Compound	Space group	Method	Result
SnZn₂SiP₄	I-4, tetragonal	DFT (r2SCAN)	elastic stiffness C16 -0.9 GPa
SnAu₂SrSe₄	I222, orthorhombic	r2SCAN+rVV10 and r2SCAN	elastic stiffness C44 3.9 GPa; elastic stiffness C55 16.2 GPa; elastic stiffness C66 7.5 GPa
AlGa₂Sb₃	I-4m2, tetragonal	r2SCAN+rVV10 and r2SCAN	elastic stiffness C11 108 GPa; elastic stiffness C12 21.3 GPa; elastic stiffness C13 40.7 GPa; elastic stiffness C33 88.2 GPa; elastic stiffness C44 42.8 GPa; elastic stiffness C66 23.7 GPa
InAsS₄	I-4, tetragonal	r2SCAN+rVV10 and r2SCAN	elastic stiffness C11 37.1 GPa; elastic stiffness C12 7.6 GPa; elastic stiffness C13 23.2 GPa; elastic stiffness C33 35.4 GPa; elastic stiffness C44 21.2 GPa; elastic stiffness C66 12.2 GPa
GaSr₃Na₃As₄	P6₃mc, hexagonal	r2SCAN+rVV10 and r2SCAN	elastic stiffness C11 69.5 GPa; elastic stiffness C12 23.5 GPa; elastic stiffness C13 19.8 GPa; elastic stiffness C33 75.7 GPa; elastic stiffness C44 23.8 GPa
Li2In2GeSe6	Cc	r2SCAN+rVV10 and r2SCAN	elastic stiffness C46 -1.5 GPa
monoclinic Cu₂SiS₃	-	DFT (r2SCAN)	elastic stiffness C44 34.9 GPa; elastic stiffness C55 32.8 GPa; elastic stiffness C66 42.8 GPa; elastic stiffness C15 -12.6 GPa; elastic stiffness C25 14.4 GPa; elastic stiffness C35 1.1 GPa
Bi3MnO7	Pm	r2SCAN+U and HSE06	elastic stiffness C11 131 GPa; elastic stiffness C12 53.5 GPa; elastic stiffness C13 62.0 GPa; elastic stiffness C22 204 GPa; elastic stiffness C23 60.7 GPa; elastic stiffness C33 157 GPa